Simulation summary

- Mo3CoB3 [Cmcm]: r2SCAN formation energy per atom -0.48 eV/atom
- ScSbS3 [P21/m]: r²SCAN+rVV10 interlayer sliding barrier 1.37 meV/Å^2, interlayer sliding barrier (at the harder gap if there are two) 1.37 meV/Å^2
- RhPd23Sb12Te12 [R3]: r2SCAN compression modulus 109 GPa
- Ti5Rh [P4/mmm]: r2SCAN volume per atom 16.4 Å³/atom
- TiSnO4 [Cmmm]: r2SCAN density 5.67 g/cc, energy relative to competing phases 25 meV per atom, atomization energy per atom 5.76 eV/atom
- ThOs4B4 [P42/n]: r²SCAN+rVV10 density 15.01 g/cc, energy relative to competing phases -48 meV per atom, atomization energy per atom 7.80 eV/atom, Fermi-level density of states 0.05 per eV per atom
- CeIrGe [Pnma]: r2SCAN maximum local magnetic moment 0.61 μB, saturation magnetic polarisation Js 0.17 T, absolute DOS spin polarization at EF 50 %, E(lowest non-FM order) − E(FM) 10 meV per magnetic atom
- Cu2GeTeS2 [Imm2]: HSE06 with spin-orbit coupling where it matters, averaged at 300 K, over all directions average effective mass of holes with the HSE06 hybrid functional 0.43 mₑ
- InGeO3 [P-31m]: HSE06 calculated VBM–CBM gap 2.72 eV
- Ba2UO5 [C2/c]: HSE06 with spin-orbit coupling where it matters, over all directions effective mass of electrons 11.47 mₑ
- body-centered tetragonal NbO2 [I41/a], N interstitial: r2SCAN (remark: with the framework broken) interstitial nitrogen binding energy -1.85 eV
- Au2BiSb3 [R-3]: r²SCAN+rVV10 compression modulus 83 GPa